Simulation summary

Q: What does r2SCAN+rVV10 give for a slab model of the orthorhombic Pca21 ZrO2 (100) surface (free-standing, 6 cation layers) (polar axis c, 1×2 cell, bare, doped with 1 Si for Zr per 51 Å² cell, dopants in the second cation layer) (remark: this method missed its lab check; includes the doped film's leaving its phase; includes the doped film's leaving its phase with the dopants in the middle)?
A: The segregation energy from the film's middle (negative if favorable) is 0.003 eV per Si.